DFT results

When CoFeSe3 (R3c) is calculated with r2SCAN+rVV10, the net magnetic moment is 0.03 μB/atom.
We ran r2SCAN on MnCoIr2 (P4/mmm) and found that its volume is 13.1 Å³/atom.
We ran r2SCAN+rVV10 on YScHfSe5 (P1) and found that its density is 5.67 g/cm³, its cohesive energy is 5.45 eV/atom and its states at Fermi level is 0.052 per eV per atom.
We ran r2SCAN on Hf5Ti2B2 (P21/m) and found that its density is 10.88 g/cm³, its energy above competing phases is 33 meV/atom, its cohesive energy is 6.31 eV/atom and its states at Fermi level is 0.59 per eV per atom.